Formula; Symmetry; Functional; Result
orthorhombic AlMnSi; No. 62; r2SCAN meta-GGA; "hydrostatic pressure coefficient of the energy gap 2.2 meV/GPa; computed ∂E_g/∂(ln V) -0.42 eV; computed logarithmic volume derivative of the minimum direct bandgap -1.23 eV; bulk modulus 191 GPa"
orthorhombic Al₂Ta; No. 63; r2SCAN meta-GGA; "principal EFG component V_zz at the Ta site -23.7 ×10²¹ V/m²; EFG asymmetry parameter η at the Ta site 0.63; magnitude of C_Q(Ta) 1818 MHz; highest-frequency Ta NQR line 373 MHz"
Na4AgF5; Immm; r2SCAN meta-GGA; "mean atoms-in-molecules (AIM) basin volume for Na 7.9 Å3; mean atoms-in-molecules (AIM) basin volume for Ag 18.5 Å3; mean atoms-in-molecules (AIM) basin volume for F 15.6 Å3"
orthorhombic AlGa₂Sc₃; No. 65; r2SCAN meta-GGA; "nearest-neighbour bond length d(Sc–Ga) 2.86 angstrom; nearest-neighbour bond length d(Sc–Al) 2.90 angstrom"
Mn23B3C3; R3m; r2SCAN meta-GGA; "mean atoms-in-molecules (AIM) basin volume for Mn 11.1 Å3; mean atoms-in-molecules (AIM) basin volume for B 9.6 Å3; mean atoms-in-molecules (AIM) basin volume for C 9.8 Å3"
Li4(O2)3; Cc; r2SCAN meta-GGA; density of states at the Fermi level 0.30 per eV per atom
orthorhombic Zn₅Ti; No. 71; r2SCAN meta-GGA; E_f -0.1 eV per atom
monoclinic Ba₂K₂O₃; No. 12; r²SCAN+rVV10; cell volume per atom 24 Å^3/atom
orthorhombic GaCoPr; No. 62; r2SCAN meta-GGA; "nearest-neighbour bond length d(Co–Ga) 2.50 angstrom; nearest-neighbour bond length d(Pr–Co) 2.94 angstrom"
monoclinic YLaO₂Se; No. 11; r2SCAN meta-GGA; "44 component of the elastic stiffness tensor in Voigt notation 57.5 GPa; 55 component of the elastic stiffness tensor in Voigt notation 38.9 GPa; 66 component of the elastic stiffness tensor in Voigt notation 13.7 GPa; 15 component of the elastic stiffness tensor in Voigt notation 3.8 GPa; 25 component of the elastic stiffness tensor in Voigt notation 7.5 GPa; 35 component of the elastic stiffness tensor in Voigt notation -7.5 GPa"
orthorhombic In₆Ir₆Ca; No. 71; r2SCAN meta-GGA; "volume-normalised absorption cross-section of a small spherical particle in water over 400–700 nm 21 μm²/μm³; volume-normalised absorption cross-section of a small spherical particle in water over 700–1350 nm 5.5 μm²/μm³"
tetragonal Zn₉AuRh₂; No. 123; r2SCAN meta-GGA; "interband part of Im ε(ω) at a photon energy of 3 eV 10; interband part of Im ε(ω) at a photon energy of 5 eV 7.3"